Task: estimate the r²SCAN on HSE06 geometries result for a hydrogen interstitial complexed with strontium replacing hafnium (H_{i}–Sr_{Hf}) in baddeleyite-type hafnium(IV) oxide (charge 0, spin 1/2, about C1 symmetry, nucleus: Sr with 7 O at 2.30 to 2.49 Å and 1 H at 2.75 Å, part of the defect, 2.36 Å from the atom with the most spin) (remark: this charge is never the stable one; the sign means little, as η is near 1).
Answer: ⁸⁷Sr quadrupole coupling e²Qq/h -80.3 MHz